* Ge2LiNb2OZr2 (space group P4/nmm): DFT-PBEsol energy of formation -1.14 eV per atom
* Cd6Hg2Se6Te3Zn (space group Imm2): r2SCAN+rVV10 energy of formation -0.56 eV per atom